First-principles data

r2SCAN+rVV10 run on monoclinic Ag1 P3 Ru2 [Pm] finished: D_calc = 7.58 g/cc, ΔE vs. competing phases = 58 meV per atom, cohesive energy per atom = 5.04 eV per atom, N(EF) = 0.17 per eV per atom
r²SCAN run on monoclinic Ni1 V3 Y2 [C2] finished: modulus of elasticity in shear = 17 GPa, elastic modulus = 46 GPa